Calculated properties

r2SCAN+rVV10 run on hydroxylated α-Al2O3(1-102), with 4.1 terminal OH and 4.1 bridging OH per nm², after adsorbing 0.8 HF per nm², 1.22 nm² supercell (remark: from a provisional projection; the starting surface has a lower form) finished: mean ICOHP per F–Al bond, added F with 1 Al neighbours = -6.57 eV, ⟨ICOBI⟩(F–Al), added F, CN_Al = 1 = 0.48